Simulation summary

* Ti interstitial inside the layer of free-standing monolayer 1T-HfS2: dielectric-dependent range-separated hybrid r²SCAN (remark: the same atoms are lower as another defect; such values missed their lab check) transition level above valence band (+2/+1) 1.64 eV, transition level below conduction band (+2/+1) 1.41 eV, transition level relative to the vacuum level (+2/+1) -5.85 eV, transition level above valence band (+1/0) 2.28 eV, transition level below conduction band (+1/0) 0.77 eV, transition level relative to the vacuum level (+1/0) -5.21 eV
* cubic In4AsP3 [P-43m, #215], Ta_i, alloy with ordered site occupancies: HSE06 (remark: a lower state may be missing; spin-orbit coupling matters here, and is left out; less sure for a partly filled d or f shell; this method missed its lab check) transition level above valence band (+2/+1) 1.04 eV, transition level below conduction band (+2/+1) 0.10 eV
* Zn substituting for Sn in free-standing monolayer 1T-SnS2: dielectric-dependent range-separated hybrid r²SCAN (remark: the same atoms are lower as another defect; one charge is never the lowest in HSE06 (negative U); an unsure charge correction; such values missed their lab check) transition level above valence band (+2/+1) 1.20 eV, transition level below conduction band (+2/+1) 2.38 eV, transition level relative to the vacuum level (+2/+1) -6.83 eV
* S_int inside the layer in free-standing Janus WSSe monolayer (2H phase): r²SCAN+rVV10 (remark: the same atoms are lower as another defect; such values missed their lab check) transition level above valence band (+2/+1) -0.59 eV, transition level below conduction band (+2/+1) 2.45 eV, transition level relative to the vacuum level (+2/+1) -6.26 eV, transition level above valence band (+1/0) 0.26 eV, transition level below conduction band (+1/0) 1.59 eV, transition level relative to the vacuum level (+1/0) -5.41 eV
* zinc blende ZnSe [F-43m, #216], Sb_Se: DD-RSH-CAM (remark: a charge may not be stable; this method missed its lab check) transition level above valence band (+3/+1) 0.21 eV, transition level below conduction band (+3/+1) 2.87 eV, transition level above valence band (+1/0) 0.79 eV, transition level below conduction band (+1/0) 2.29 eV, transition level above valence band (0/-1) 1.33 eV, transition level below conduction band (0/-1) 1.75 eV [lab value: ZnSe (F-43m): defect level above the valence band 0.7 eV (for Sb, acceptor, on Se site, first of two levels), defect level above the valence band 0.7 eV (for Sb, acceptor)]
* rutile MgF2 [P42/mnm], interstitial Si: HSE06 (remark: a lower state may be missing; the host's gap may be too narrow; the guest may have taken a host atom's site; this method missed its lab check) transition level above valence band (0/-1) 8.02 eV, transition level below conduction band (0/-1) 1.45 eV, transition level above valence band (-1/-2) 8.86 eV, transition level below conduction band (-1/-2) 0.60 eV
* zinc blende aluminium arsenide [F-43m, #216], Cu_Al: DD-RSH-CAM (remark: less sure for a partly filled d or f shell; this method missed its lab check) transition level above valence band (-1/-2) 1.56 eV, transition level below conduction band (-1/-2) 0.67 eV
* monoclinic InAl7N8 [Cm, #8], Cr_In, alloy with ordered site occupancies: G0W0 from r²SCAN + r²SCAN relaxation energies (remark: less sure for a partly filled d or f shell; a charge may not be stable; an unsure finite-size correction; the host's gap may be too narrow; not converged with the cell's size; not checked against measurements) transition level above valence band (+3/+2) 0.26 eV
* monoclinic hafnium zirconate (HfZrO4) [Pc, #7], Pt_Hf, spin state with total moment 1 μB for defect charge -1 and 0 μB for defect charge -2, metastable form of the defect at charge -1: r²SCAN (remark: this method missed its lab check) transition level above valence band (-1/-2) 1.41 eV, transition level below conduction band (-1/-2) 3.06 eV
* 4H-carborundum [P6_3mc, #186], H_i-N_i pair, spin magnetic moments of 1 and 0 μB in charge states +1 and 0, respectively: HISS (remark: this method missed its lab check) transition level above valence band (+1/0) 0.80 eV, transition level below conduction band (+1/0) 2.88 eV
* ferroelectric lithium metatantalate, C_Ta: HSE06 (remark: the host's gap is unsure; not checked against measurements) transition level above valence band (+3/-1) 1.81 eV, transition level below conduction band (+3/-1) 3.68 eV
* β-Si3N4 [P63/m], Li on Si's site: r²SCAN with HSE06 band edges (remark: an unsure finite-size correction; the host's gap may be too narrow) transition level above valence band (-2/-3) 2.44 eV, transition level below conduction band (-2/-3) 3.33 eV
* periclase (magnesia), B_Mg-N_O pair, lowest-energy configuration for each charge state: DD-r²SCAN (remark: not checked against measurements) transition level above valence band (0/-2) 7.52 eV, pressure coefficient of the transition level's height above the valence band (0/-2) 40 meV/GPa, pressure coefficient of the transition level's depth below the conduction band (0/-2) 25 meV/GPa
* γ-indium(II) selenide, N_i: HSE06 (remark: a lower state may be missing; a charge may not be stable; this method missed its lab check) transition level above valence band (+1/0) 0.03 eV, transition level below conduction band (+1/0) 1.13 eV
* B4C [Cm], Cl on C's site, on the 2a site with 4 B neighbours at a mean 1.56 Å: DD-RSH-CAM transition level above valence band (+3/+2) 0.75 eV, transition level below conduction band (+3/+2) 3.26 eV, transition level above valence band (+2/+1) 1.23 eV, transition level below conduction band (+2/+1) 2.78 eV, transition level above valence band (+1/0) 2.26 eV, transition level below conduction band (+1/0) 1.76 eV
* t-zirconium oxide, Be_Zr: HSE06 (remark: the host's gap may be too narrow) transition level above valence band (+4/+3) 1.09 eV, transition level below conduction band (+4/+3) 4.65 eV
* gallium interstitial in amorphous AlN, average of the lowest-energy sites of the cells: r²SCAN+rVV10 on r²SCAN geometries (remark: not checked against measurements; a learned potential made the glass) transition level above valence band (+3/+1) 0.83 eV
* germanium-I, C_i, spin magnetic moments of 0 and 1 μB in charge states 0 and -1, respectively: HSE06 (remark: the spin is unsure) transition level above valence band (0/-1) 0.56 eV, transition level below conduction band (0/-1) 0.23 eV
* m-hafnium dioxide, Ta_i: HSE06 (remark: a lower state may be missing; spin-orbit coupling matters here, and is left out; less sure for a partly filled d or f shell; the host's gap may be too narrow; this method missed its lab check) transition level above valence band (+1/0) 4.62 eV, transition level below conduction band (+1/0) 1.06 eV, transition level above valence band (0/-1) 5.02 eV, transition level below conduction band (0/-1) 0.67 eV
* Ge on Sn's site in free-standing monolayer SnO: r²SCAN+rVV10 (remark: an unsure charge correction; such values missed their lab check) transition level above valence band (-1/-2) 3.75 eV, transition level below conduction band (-1/-2) -0.33 eV, transition level relative to the vacuum level (-1/-2) -2.10 eV, transition level above valence band (+2/0) 0.14 eV, transition level below conduction band (+2/0) 3.27 eV, transition level relative to the vacuum level (+2/0) -5.71 eV
* wurtzite beryllia, v_Be, lowest-energy configuration for each charge state: DD-r²SCAN (remark: not checked against measurements) transition level above valence band (0/-1) 2.98 eV, pressure coefficient of the transition level's height above the valence band (0/-1) 3 meV/GPa, pressure coefficient of the transition level's depth below the conduction band (0/-1) 48 meV/GPa
* Se adatom on freestanding monolayer 1T-ZrSe2: HSE06 (remark: such values missed their lab check) transition level above valence band (+2/0) -0.15 eV, transition level below conduction band (+2/0) 1.36 eV, transition level relative to the vacuum level (+2/0) -6.33 eV, transition level above valence band (0/-2) 1.23 eV, transition level below conduction band (0/-2) -0.02 eV, transition level relative to the vacuum level (0/-2) -4.95 eV
* same-plane selenium divacancy in freestanding single-layer SnSe with the puckered structure: r²SCAN+rVV10 with spin–orbit coupling (remark: one charge is never the lowest in HSE06 (negative U); an unsure charge correction; such values missed their lab check) transition level above valence band (-1/-2) 0.95 eV, transition level below conduction band (-1/-2) 0.35 eV, transition level relative to the vacuum level (-1/-2) -3.69 eV
* β-gallia, Sn_Ga-v_Ga pair, lowest-energy configuration for each charge state: HSE06 (remark: its two charges lie on unlike sites or axes; not checked against measurements) transition level above valence band (0/-2) 1.75 eV, pressure coefficient of the transition level's height above the valence band (0/-2) 16 meV/GPa, pressure coefficient of the transition level's depth below the conduction band (0/-2) 30 meV/GPa